First-principles data

Ga3SbAs4 [P3m1, No. 156] was studied in DFT-LDA, where its computed bandgap equals 0.0 eV.
Within r2SCAN+D3(BJ), OsO2F4 [P6_1, No. 169] (+0.5% biaxial strain in the (0001) plane) is found to have an average electron effective mass of 3.96 m₀.
Within DFT-LDA, Cu4As6N12O [I-43m, No. 217] (on the lattice of Cu4P6N12O) is found to have a computed bandgap of 0.0 eV.
WCo2Ni [I4/mmm, No. 139] (at 5 GPa) was studied in LAK, where its DOS within ~0.4 eV of E_F equals 0.487 states/eV per atom and its max. atomic spin moment m_s equals 1.743 Bohr magnetons.
Ba3Sr2CaPd3Ag3 [C2, No. 5] was studied in DFT (PBEsol), where its DOS within ~0.4 eV of E_F equals 0.510 states/eV per atom.
Within BEEF-vdW, Fe5Al3 [Cmmm] (-0.75% uniaxial strain along [001]) is found to have a magnetic moment of 1.0 Bohr magnetons per atom.
Within DFT (PBEsol), Ca2MgNi4Ga3 [P-4m2] is found to have a formation energy of -0.4 eV/atom.
Gd3Pt2In3 [P-62m] was studied in DFT (PBEsol), where its magnetic moment equals 2.7 Bohr magnetons per atom.
GeSi7C2 [Imm2, No. 44] was studied in DFT (PBEsol), where its density ρ equals 3.142 g cm⁻³, its nearest-neighbor distance averaged over all atoms equals 2.082 angstrom, its a-axis length equals 3.442 angstrom, its b-axis lattice constant equals 18.38 angstrom, its c equals 4.899 angstrom and its average distance from the Ge site to its 4 nearest neighbors equals 2.328 angstrom.
Zr4B2SbS [P-6m2, No. 187] was studied in DFT (PBEsol), where its DOS within ~0.2 eV of E_F equals 0.362 states/eV per atom, its G_VRH equals 94.97 GPa, its isotropic Young's modulus in the Voigt–Reuss–Hill (VRH) scheme equals 232.5 GPa, its single-crystal elastic constant C11 equals 245.7 GPa, its single-crystal elastic constant C12 equals 75.65 GPa and its single-crystal elastic constant C13 equals 90.01 GPa.
Within r2SCAN+D3(BJ), NaCuBi2O2S2 [P-4m2, No. 115] is found to have a formation energy of -0.9 eV/atom.
Within mBEEF, YMgAl4 [F-43m, No. 216] is found to have a DOS within ~0.2 eV of E_F of 0.626 states/eV per atom.
Within HSE06 hybrid DFT, anatase TiO2 [I41/amd] (+1.5% shear strain between [001] and [110]) is found to have a nearest-neighbor distance averaged over all atoms of 1.928 angstrom, a min. Ti–1NN distance of 1.928 angstrom and a maximum first-shell bond length around titanium of 1.980 angstrom.
Within DFT (PBEsol), Pd3Co2AgIn2 [R3m] is found to have an atomic volume of 15 A^3/atom.
Mo2SnC [R3m] was studied in PET-OMAD-S (machine-learned potential), where its atomic volume equals 14 A^3/atom.
Within DFT (PBEsol), Ba4IrSe6 [R-3c] is found to have a DOS within ~0.4 eV of E_F of 0.617 states/eV per atom.
Within v2-sregTM, URuGa5 [P4/mmm, No. 123] (remark: not the ground state; doubtful: the run may have ended in a false, metastable or unconverged electronic or spin state) is found to have a magnetic moment of 0.3 Bohr magnetons per atom.
Ti4InN2S [P-6m2, No. 187] (+2.4% biaxial strain in the (11-20) plane, other dimensions held) was studied in r2SCAN+SOC, where its DOS within ~0.2 eV of E_F equals 0.565 states/eV per atom.
Within SevenNet-l3i5 (machine-learned potential), La2YAu3O6 [C2/m, No. 12] is found to have a bulk elastic modulus of 102 GPa.
PbFBr [Cmcm] (started as Cmcm) was studied in rVV10, where its formation energy equals -1.8 eV/atom.
Within HSE06 hybrid DFT, Cs4IrS4 [C2/m, No. 12] (remark: not the ground state) is found to have an atomic volume of 37 A^3/atom.
Within mBJ, LaY2Al3O9 [Cm, No. 8] (remark: doubtful) is found to have an average electron effective mass of 6.19 m₀.
K2ScInO4 [P-6m2, No. 187] (+2% biaxial strain in the (0001) plane) was studied in CAM-B3LYP, where its computed minimum direct band gap equals 6.776 eV.
Na3SeO4F [I4/mcm] was studied in DFT (PBEsol), where its formation energy equals -1.6 eV/atom.
Within MACE-MPA-0 (machine-learned potential), Cu3Ir4 [I4/mmm] is found to have a bulk elastic modulus of 230 GPa.
Mg4Sn3S7 [Imm2, No. 44] (at 1 GPa) was studied in GW (G0W0@r2SCAN), where its computed minimum direct band gap equals 1.098 eV.
Within HSE06 hybrid DFT, rutile vanadium(IV) oxide [P4_2/mnm, No. 136] (+1.5% uniaxial strain along [110], other dimensions held) is found to have a max. atomic spin moment m_s of 1.026 Bohr magnetons.
TlAlPo2 [I4/mcm, No. 140] (+4.5% biaxial strain in the (001) plane) was studied in HSE06 hybrid DFT, where its computed minimum direct band gap equals 0.616 eV, its median of the optical transition energies equals 3.606 eV, its strain energy per atom equals 16.20 meV per atom and its average in-plane stress (σ_xx + σ_yy)/2 (tensile > 0) equals 1.578 GPa.
zirconium(IV) telluride [P6_3mc, No. 186] (+3.6% uniaxial strain along [11-20]) was studied in rev-vdW-DF2, where its DOS within ~0.2 eV of E_F equals 0.333 states/eV per atom, its strain energy per atom equals 6.988 meV per atom and its σ (uniaxial, tension positive) equals 2.088 GPa.
Within evGW@r2SCAN, MgSiAsP [C2, No. 5] (C2 order) is found to have a computed bandgap of 1.9 eV.
Within MS1, NbOBr3 [Aem2] (remark: doubtful) is found to have a hole conductivity effective mass (directional harmonic mean) of 1.874 m₀.
Within DFT (PBEsol), Cu2Ge3 [P63/mmc] is found to have an atomic volume of 16 A^3/atom.